compound	symmetry	system	functional	calculated lowest direct bandgap [eV]	median energy of optical excitations [eV]	strain energy [meV atom⁻¹]	average in-plane stress (σxx + σyy)/2 (tensile > 0) [GPa]
K2Li4SbAs	Pmm2	+2.25% biaxial strain in the (001) plane	HSE06 hybrid DFT	1.352	4.205	3.668	1.062